PBEsol on HSE06 geometries run on beta-Ga2O3 (C2/m), Li on Ga's site next to Ti on Ga's site, charge 0, spin 1/2, on the Ga site with 4 O at a mean 1.84 Å and the Ga site with 6 O at a mean 2.00 Å, about C1 symmetry, nucleus: O with 3 Ga at 1.85 to 2.00 Å, 2.51 Å from the atom with the most spin finished: isotropic part of the ¹⁷O hyperfine tensor = -23.2 MHz, anisotropic ¹⁷O hyperfine coupling constant b (A∥ = a + 2b) = -29.9 MHz, oxygen-17 quadrupole coupling constant (QCC) = 2.48 MHz, spin density integrated over the atom's Voronoi cell = 0.185 electrons
RPBE//r²SCAN+rVV10 run on Cl-covered Ge(001)-2×1, neutral Se atom on Ge's site, 1.28 nm² cell (remark: r2SCAN+rVV10 missed its lab check; includes a rearrangement of the surface; other bonds change too) finished: layer-9-to-top-layer segregation energy, negative values favour segregation = -0.75 eV
r²SCAN on HSE06 geometries run on bixbyite In2O3 (Ia-3), interstitial N, charge +2, spin 1/2, about C1 symmetry, nucleus: In with 6 O at 2.09 to 2.27 Å, 2.6 Å from the atom with the most spin finished: e²Qq/h of ¹¹⁵In = 278 MHz, spin density integrated over the atom's Voronoi cell = 0.004 electrons
binary-encounter-Bethe (BEB) theory on G0W0 levels//ωB97X-D3(BJ) run on gaseous CrO2I2, name: diiododioxochromium (remark: not checked against measurements) finished: total electron-impact ionization cross section at 10 eV = 0.0117 Å², total electron-impact ionization cross section at 12 eV = 1.06 Å², total electron-impact ionization cross section at 15 eV = 3.59 Å², total electron-impact ionization cross section at 20 eV = 7.48 Å², total electron-impact ionization cross section at 30 eV = 12.3 Å², total electron-impact ionization cross section at 50 eV = 15.8 Å²
r²SCAN+rVV10 run on shorted capacitor of wurtzite Al0.67Sc0.33N (0001) on Mo(110) and under Ti-ended TiN(111), 8 cation planes thick, ordered alloy with zigzag chains of the rarer cation, bcc Mo and rock-salt TiN strained to fit the film, abrupt single-domain model, polarized away from the top interface (remark: not checked against measurements) finished: mean out-of-plane polar cation–anion displacement δ_z in the bulk crystal = 0.50 Å
r²SCAN+rVV10 run on ZrO2 in the centrosymmetric, antipolar orthorhombic Pbca structure, pinned to the (101) surface mesh of the polar phase at +1% biaxial strain, own lowest-energy film orientation (remark: not checked against measurements) finished: shortest pseudocubic lattice parameter = 5.054 Å, pseudocubic lattice parameter b_pc, with a_pc ≤ b_pc ≤ c_pc = 5.111 Å, largest pseudocubic lattice parameter = 5.282 Å
LDA run on uncharged 180° domain wall in an SnS-type monolayer of PbGeS2 (Ge and S above, Pb and S below), wall initially placed between two atomic rows, two walls per 6-cell supercell (remark: not checked against measurements; the wall may be at a saddle, and functionals differ widely) finished: σ_DW (negative if stripe domains are more stable) = 40.01 meV/Å, ratio of the peak polar displacement between domain walls to that of the monodomain layer = 1.04
optB86b-vdW run on parallel bilayer of Bi2SeTe2 in AbCaB BcAbC stacking, anion positions in capital letters, lowest atomic plane first (remark: not checked against measurements; sensitive to the choice of valence shells) finished: energy relative to AbCaB CaBcA stacking = 141.79 meV per unit cell, interlayer distance between facing atomic planes = 3.874 Å
HSE06 on r²SCAN geometries run on amorphous In-Ga-O with In:Ga = 2:1, O atom (bonded to 3 In; 4.00 Å from the defect) at interstitial H (charge -1; as a hydroxyl; nearest metals In at 2.4 Å, In at 2.5 Å, In at 2.5 Å, In at 2.9 Å and Ga at 3.2 Å) (remark: such values missed their lab check; a learned potential made the glass; it may ionize in a larger cell; metals trap two of the electrons, and in HSE06 such forms are almost never as stable as charge +1; includes a lasting rearrangement of the glass) finished: nuclear quadrupole coupling constant C_Q of ¹⁷O = 6.53 MHz
r²SCAN+rVV10 run on freestanding (110)-oriented rutile TiO2 (P42/mnm) film 6 cation layers thick, 2×1 cell, bare, doped with 2 N for O and 1 O vacancy per 38 Å² cell, dopants in the middle layers (remark: not checked against measurements) finished: mean cation-only coordination number of N = 3, ⟨d_bond⟩ of N = 1.875 Å, mean N Bader charge = -1.36 e, smallest separation between nitrogen and a vacant oxygen site = 2.44 Å, N–N NN distance = 2.96 Å, shortest distance from O vacancy to N = 3.98 Å
harmonic transition-state theory on optB88-vdW//rev-vdW-DF2 run on the reaction Ru(chd)(CO)3* → Ru(CO)3* + chd* on Al-terminated RuAl(100) precovered with 1.9 CH3CH(CH2)CH3 per nm², 1.61 nm² cell, chd: 1,3-cyclohexadiene (remark: the same calculation in rev-vdW-DF2 missed its lab check on clean surfaces' barriers; a lower path may have been missed; any barrier to entering the layer is left out; DFT didn't follow the whole path; may be too fast, as any rise to the separated fragments isn't counted) finished: decadic logarithm of the reactive sticking coefficient at 300 °C in the absence of blocking by the layer = 0.0
r²SCAN ΔSCF on r²SCAN+rVV10 geometries run on TiN(111), with a full layer of NH in the places of the next N, F atom (bonded to Hf; accepting an H bond from N; one of 4 alike) of intact adsorbed HfF4, coverage 1.08 per nm² (remark: its lab check passed, but had no case like this; an idealized termination) finished: BE(F 1s) relative to the Fermi edge with single-line experimental calibration = 683.73 eV
rev-vdW-DF2 run on the reaction 6 AlH3(N(CH3)3)(g) + 1/3 Ru3(CO)12(g) → RuAl6(s) + 6 N(CH3)3(g) + 4 CO(g) + 9 H2(g) (remark: this method missed its lab check, putting depositions too far uphill) finished: reaction energy (electronic) = 1.09 eV, ΔG at 200 °C with each gas at 1 bar = -7.10 eV, ΔG at 300 °C with each gas at 1 bar = -8.68 eV, ΔG at 400 °C with each gas at 1 bar = -10.26 eV
harmonic transition-state theory on r²SCAN+rVV10//rev-vdW-DF2 run on CH3CH(CH3)NC(CH3)N* → CH3CH(CH3)NCCH3* + N* on θ-CuAl2(101) (Al/Cu-terminated) (remark: the same calculation in rev-vdW-DF2 missed its lab check on barriers; the surface itself rearranges; a lower minimum than the products' lies just after the saddle) finished: common logarithm of the rate constant of the back reaction in s⁻¹ per site, at 300 °C and unit coverages = 2.0
HSE06 on r²SCAN geometries run on cubic silicon (Si) (Fd-3m), Ar interstitial at the 90° Shockley partial dislocation, Burgers vector 1/6⟨112⟩, line along ⟨110⟩, glide plane (111), core structure: glide set, with the single-period reconstruction, one defect per 15.4 Å of line (remark: not checked against measurements) finished: most stable charge state at the dislocation core with the Fermi level at mid-gap = 0.00 e, ground-state charge of the defect in bulk material away from the dislocation, E_F at the middle of the band gap = 0.00 e, +2/+1 charge-state transition energy in the bulk crystal, away from the dislocation, referenced to the bulk valence band edge = 0.14 eV, +1/0 charge-state transition energy in the bulk crystal, away from the dislocation, referenced to the bulk valence band edge = 0.29 eV
DD-RSH-CAM run on monoclinic BiSbTe3 (P2/m), As-for-Sb substitution, ordered alloy finished: minimum As–Te interatomic distance in charge state 0 = 2.75 Å, As dopant offset from the lattice site at q = 0 = 0.02 Å
HSE06 run on interstitial oxygen near the interface between amorphous HfO2 and the underlying amorphous Al2O3, 0.1 Å deep in amorphous Al2O3 measured from interface 2, 0 state with 1 Al, 2 Hf and 1 O neighbours, -2 state with 1 Al and 2 Hf neighbours (remark: one site in one model) finished: spin-only total magnetic moment of the supercell, charge state 0 = 0.00 μ_B, shortest bond length of the O atom, to O, charge state 0 = 1.452 Å, partial charge of the oxygen atom from intrinsic atomic orbitals, charge state 0 = -0.41 e
r2SCAN run on amorphous Ga-Zn-O with Ga:Zn = 1:2, Zn atom (bonded to 4 O; 3.26 Å from the defect) at an O vacancy holding two H (charge 0; as two H on metals; the missing O was bonded to 1 Ga and 3 Zn; nearest metals Ga at 1.8 Å, Zn at 2.1 Å, Zn at 2.2 Å, Zn at 3.1 Å and Zn at 3.2 Å) (remark: such values missed their lab check; a learned potential made the glass; includes a lasting rearrangement of the glass) finished: ⁶⁷Zn C_Q = 24.0 MHz, η_Q = 0.80
HSE06 run on C-type yttrium(III) oxide, Ge–N complex (Ge(Y)–N(O)), charge +1, spin 1/2, on the Y site with 6 O at a mean 2.28 Å, about C1 symmetry, nucleus: O with 1 Ge at 1.83 Å and 3 Y at 2.38 to 2.48 Å, 2.84 Å from the atom with the most spin finished: atomic p spin population ρ_p (PAW sphere) = 0.017 electrons
HSE06 ΔSCF on r²SCAN+rVV10 geometries run on AlN(10-10), with one OH on each top Al and one H on each top N, Si atom (bonded to 2 H and 2 Cl, and to O of the surface) of intact adsorbed SiH2Cl2, coverage 1.08 per nm² (remark: its lab check passed, but had no case like this; the surface is metastable, as it has a lower form) finished: binding energy E_b of the silicon 2p3/2 level with respect to the vacuum level of the surface without adsorbates (calibrated to one measured line) = 106.96 eV
PBE0-D3(BJ)/SMD//B3LYP-D4 with no outer waters run on [VO(H2O)5]²⁺ + NO3⁻ = [VO(NO3)(H2O)4]⁺ + H2O (aqueous), ligand, in any protonation state: nitrate (remark: the same calculation in ωB97M-V/SMD missed its lab check; the method's mean absolute error on like measurements is 10.0 log units) finished: log10 of the association constant at 25 °C = 3.1
PBEsol on HSE06 geometries run on α-Al2O3 (R-3c), C on Al's site next to Hf on Al's site, charge +1, spin 1/2, about C3 symmetry, nucleus: Al with 6 O at 1.84 to 1.96 Å, 2.95 Å from the atom with the most spin, mean of 3 alike (remark: this charge is never the stable one) finished: aluminum-27 nuclear quadrupole coupling eQV_zz/h = 5.31 MHz, spin density integrated over the atom's Voronoi cell = 0.004 electrons
rev-vdW-DF2 run on lone F ad-atom directly on GaAs(110), with no layer in between (remark: not checked against measurements) finished: adatom adsorption energy E_ads (gas-phase atom as zero, negative if bound) = -3.923 eV
ωB97X-D3(BJ) run on gaseous YEt2(NH2)⁻, doublet, rearranged, anion of: amidodiethylyttrium finished: Hirshfeld charge of the yttrium atom = 0.18 e, Hirshfeld atomic spin population of yttrium = 0.91
LAK ΔSCF on r²SCAN geometries run on amorphous Ga-Zn oxide (Ga:Zn = 1:1), Ga atom (neighbours O at 1.79, 1.83, 1.90 and 1.93 Å; nearest metal Ga at 2.91 Å), defect-free, quenched sample 4 (remark: not checked against measurements; a learned potential made the glass) finished: Ga 2p chemical shift in binding energy, referenced to the average of all Ga sites in the defect-free film = -0.02 eV
r2SCAN run on cubic indium(III) arsenide (InAs) (F-43m), stretched along [221], otherwise unconstrained finished: lowest phonon frequency at 17.5% tensile strain (small-supercell wavevectors, translational modes excluded, negative if imaginary) = 0.83 THz
transition-state theory on r²SCAN+rVV10 with PBEsol's prefactor run on Ru adatom on Ru(0001) at a B step with a triangular microfacet and Ni at every third edge site (remark: this method missed its lab check on barriers; the program warned about an electronic state; functionals disagree on its spin; the slab's magnetism may be an artefact; the added element's arrangement is assumed) finished: terrace diffusion hop rate per path at 25 °C = 350 s⁻¹, terrace diffusion hop rate per path at 100 °C = 35000 s⁻¹, terrace diffusion hop rate per path at 250 °C = 6.9e+06 s⁻¹, terrace diffusion hop rate per path at 400 °C = 1.3e+08 s⁻¹
RPBE on r²SCAN geometries run on RuSi (Pm-3m), Rh on Si's site (remark: not checked against measurements) finished: heat of solution of rhodium (references: bulk Rh and bulk Si) = 1.96 eV
RPBE//r²SCAN+rVV10 run on bare monoclinic WO3(001), etch step NF3(g) → F (on 1 W) + NF2 (on 1 O) (NF3 breaking its N-F bond), 1.08 nm² cell (remark: not checked against measurements) finished: activation energy E_a, referenced to the adsorbed state = 0.81 eV, transition-state energy relative to the separated reactants = 1.14 eV, reverse barrier = 0.79 eV, max_(i<j) (E_j − E_i) along the reaction path = 1.14 eV
PBE0-D3(BJ)/SMD//B3LYP-D4 run on aqueous cleavage of the Ge-O bond of Ge(OH)3-OSiH3 (a cluster model of SiGe's oxide) by oxalic acid, plus 3 explicit H2O, etchant conc. 1 M, proceeding associatively (remark: this method missed its lab check) finished: ΔG(separated reactants → adduct IM3) at 25 °C = 5.9 kJ/mol, free energy of the adduct INT4 relative to the isolated reactants at 25 °C = 10.4 kJ/mol, G_rel (TS5, H transfer, 25 °C, zero at separated reactants) = 25.4 kJ/mol, ΔG(INT5, adduct) at 25 °C relative to separated reactants = 25.9 kJ/mol, G_rel of intermediate 6 (adduct, 25 °C, zero at isolated reactants) = 38.1 kJ/mol, ΔG_TS7 relative to the separated reactants, Ge-O cleavage, 25 °C = 37.8 kJ/mol
PBEsol ΔSCF on r²SCAN+rVV10 geometries run on hexagonal La2O3(0001) hydroxylated to 10.0 OH groups/nm², F atom (in ClF, which has no bond to the surface; bonded to Cl) of reacted ClF3 (split into ClF2 (on La) and F (on La)), surface coverage 0.83 nm⁻² (remark: its lab check passed, but had no case like this; one of several forms of this termination; the surface is metastable, as it has a lower form; other products may be lower; a little less sure, as it converged slowly) finished: binding energy E_b of the fluorine 1s level with respect to the vacuum level of the surface without adsorbates (calibrated to one measured line) = 688.75 eV
r²SCAN+rVV10 with PBEsol's Born charges and ε∞ run on perovskite cell of 8 BaZrO3 units with co-substitution of 1 Zr by Zn and 2 Ba by La, minimum-energy configuration among those sampled, fully optimized, P1 symmetry, a ≤ b ≤ c in pseudocubic notation, monodomain, clamped-cell response at 0 K (remark: this method missed its lab check; the cell is polar, so this may be a frozen ferroelectric's response) finished: Tr(ε_static)/3 = 42.5, static relative permittivity along the a axis = 38.8, static κ along the b axis = 46.9, static dielectric constant along c = 41.6